TiV2MoN4 in P3m1, trigonal, neutral Ti on the vanadium site (site 2 of 2), 32-atom cell, from the pure elements / PBEsol / E_f: -0.77 eV
GaSF, neutral Ga vacancy in a sheet, 48-atom cell, from the pure elements / WC (remark: doubtful: it includes the strain energy of another functional's geometry) / E_f: 5.94 eV
Co5Ga3Sn2 in P21/m, monoclinic, neutral Sn self-interstitial, 40-atom cell, from the pure elements / MACE-MPA-0 (machine-learned potential) (remark: doubtful: a label or description may not fit the structure that was computed) / E_f: 1.30 eV
Cd2Zn3Te5 in Cm, monoclinic, neutral H at an interstitial site, 30-atom cell, from the pure elements / HSE06 / E_f: 2.17 eV
YScAgCu in P4mm, tetragonal, neutral Sc monovacancy, 32-atom cell, from the pure elements / r²SCAN+SOC (remark: doubtful: it includes the strain energy of another functional's geometry) / E_f: 1.37 eV
In4P2AsSb in Pm, monoclinic, neutral Sb on the In site (site 7 of 8), 32-atom cell, from the pure elements / r²SCAN+D4 (remark: doubtful: it includes the strain energy of another functional's geometry) / E_f: 2.08 eV
SrAl2As2 in R-3m, rhombohedral, neutral Sr monovacancy, 35-atom cell, from the pure elements / PBEsol / E_f: 3.08 eV
Ca6AuAg in I4/mmm, tetragonal, neutral Ar at an interstitial site, 32-atom cell, from the pure elements / r²SCAN+SOC (remark: doubtful: it includes the strain energy of another functional's geometry) / E_f: 2.44 eV